mBEEF gives an Au(Si) center in sinoite (Si₂N₂O) (substituted fraction x = 1/16) (remark: doubtful: it includes the strain energy of another functional's geometry) an energy of substitution of 10.42 eV. HSE06 gives a Ti(Zr) center (site 3 of 5) in In₃PdZr₁₂ (P4/mmm) (4.17% Ti-doped) (remark: doubtful: the cells may differ in a second way, such as a distortion that only some of them made, so their differences needn't come from the stated change) an average DOS within approximately ±0.4 eV of the Fermi level of 0.749 states/eV per atom. PBEsol predicts that ordered PbGe₄Se₁.₅S₀.₅Te₃ (Cm) has a volume per atom of 25.4 Å3/atom. HSE06 predicts that Al₂CaTe₄ (Cccm) has a calculated widest band gap in the vicinity of the Fermi level of 2.124 eV and a calculated E_LUMO − E_HOMO of 2.124 eV.